Simulation summary

PBEsol ΔSCF on r²SCAN+rVV10 geometries predicts that a Zn atom (in C2H5Zn; bonded to C, and to 2 O of the surface) of reacted ZnEt2 (split into C2H5Zn (on O) and C2H5 (on Zn)) on hydroxylated wz-ZnO(0001) (5.6 μ-OH nm⁻²) (coverage = 0.92/nm2) (remark: its lab check passed, but had no case like this; the slab has an unscreened polarization field; the slab's own field lowers the top's lines by roughly 0.2 eV against the substrate's; other products may be lower) has a Zn 2p3/2 core-level shift with respect to the substrate line of 0.72 eV.